- trigonal La4Y2O9 (P3m1, trigonal): DFT (PBEsol) a 3.824 Å, unit cell dimension c 17.86 Å, density 6.441 g/cm³, average distance from each atom to its closest neighbor 2.340 Å
- Ca2IrPdZn (Cm): DFT (r2SCAN) a 7.054 Å, b-axis length 8.683 Å, unit cell dimension c 4.153 Å, density 7.168 g/cm³, average distance from each atom to its closest neighbor 2.725 Å, average distance d_avg from Pd to the 10 nearest atoms 2.908 Å
- tetragonal InGa2AlSb4 (I-42m, tetragonal): hybrid DFT (HSE06) a 6.245 Å, unit cell dimension c 12.50 Å, density 5.233 g/cm³, average distance from each atom to its closest neighbor 2.686 Å
- orthorhombic ZrSi2C3 (Imm2, orthorhombic), +3% strain applied along the [010] axis: hybrid DFT (HSE06) a 3.211 Å, b-axis length 10.21 Å, unit cell dimension c 4.448 Å, density 4.177 g/cm³, average distance from each atom to its closest neighbor 1.934 Å, shortest C–neighbor distance in the first coordination shell 1.877 Å